- Mg2CdZnO4 (P-4m2): PET-OMat-S (machine-learned potential) lowest q = 0 optical phonon frequency ν$_{opt}$ (minus sign if imaginary) 78.12 1/cm, directionally averaged lattice thermal conductivity κ$_{L}$ at 300 K 20.62 W m⁻¹ K⁻¹, basal-plane (⊥ c) lattice thermal conductivity at T = 300 K 25.06 W m⁻¹ K⁻¹, κ$_{L}$ along the c axis at 300 K 11.74 W m⁻¹ K⁻¹, isotopically pure lattice thermal conductivity κ$_{pure}$ at 300 K, averaged over x, y and z 21.92 W m⁻¹ K⁻¹
- YRuGa (P-6m2): BEEF-vdW lowest q = 0 optical phonon frequency ν$_{opt}$ (minus sign if imaginary) 110.1 1/cm
- Ir$_{3}$In (Pm$\bar{3}$m), in the unit cell of Pt$_{3}$In: PBEsol lowest q = 0 optical phonon frequency ν$_{opt}$ (minus sign if imaginary) 78.24 1/cm
- silver indium telluride (I$\bar{4}$2d), +0.75% [110] uniaxial strain: PET-MAD-S 1.6 (machine-learned potential) lowest q = 0 optical phonon frequency ν$_{opt}$ (minus sign if imaginary) 29.22 1/cm